Computed values

Q: What does DFT (PBEsol) give for tetragonal MoB ((100)-plane biaxial strain: +0.8%)?
A: The minimum optical phonon frequency ω_min at the Γ point (imaginary modes negative) is 159.5 1/cm.

Q: What does DFT (PBEsol) give for SrPt2ZnGa (#119)?
A: The enthalpy of formation is -0.7 eV atom⁻¹.

Task: estimate the r2SCAN meta-GGA result for MgSbAs (Pna21).
Answer: average nearest-neighbor distance around As (CN = 4) 2.636 Å

Q: What does optPBE-vdW give for Ce3SnO8 (#221)?
A: The average electron effective mass is 0.43 mₑ.